W-doped α-Ga₂O₃ (R-3c) with 3.12% of the Ga sites substituted (1.3×10²¹ cm⁻³), q = 0 dopants in a periodic supercell, undoped-host r2SCAN lattice parameters, 3 site symmetry, scalar-relativistic by DFT (r2SCAN) (remark: not checked against measurements) => calculated mean energy of the majority-spin W d level in the gap (above the valence band edge) 3.54 eV, calculated bottom of the majority-spin W d level in the gap (above the valence band edge) 3.49 eV, calculated top of the majority-spin W d level in the gap (above the valence band edge) 3.64 eV, filling of the majority-spin W d level in the gap 98 %, share on W of the majority-spin W d level in the gap 78 %
Zn₂SnO₄ (P₄₁₂₂) with a 6.25% W fraction on the Sn sublattice (7.7×10²⁰ cm⁻³), periodic charge-neutral doping, pristine r2SCAN lattice constants, SOC not included by LAK on r2SCAN geometries (remark: not checked against measurements; dopant states pin the Fermi level, so the carrier count is an estimate) => calculated mean energy of the majority-spin W d level in the gap (above the valence band edge) 2.09 eV, calculated bottom of the majority-spin W d level in the gap (above the valence band edge) 2.07 eV, calculated top of the majority-spin W d level in the gap (above the valence band edge) 2.10 eV, filling of the majority-spin W d level in the gap 100 %, share on W of the majority-spin W d level in the gap 68 %